reaction Ir(MeCp)(cod)* → Ir(cod)* + (MeCp)* on Ir(111) precovered with 3.7 NH per nm², 1.61 nm² cell, cod: 1,5-cyclooctadiene / rev-vdW-DF2 (remark: the layer has a lower arrangement that the search missed; the barrier may be too high, as the path starts above the reactants' lowest state; the search may have missed a lower arrangement of the layer; the saddle is mainly another motion than the bond's breaking) / d(Ir–C) at the transition state for the bond being cleaved: 2.13 Å / imaginary frequency of the transition state (magnitude, rigid slab): 64 1/cm / net atomic Bader charges summed over the adsorbate in the transition state: 0.21 e / change in forward activation energy on including zero-point energy: -0.11 eV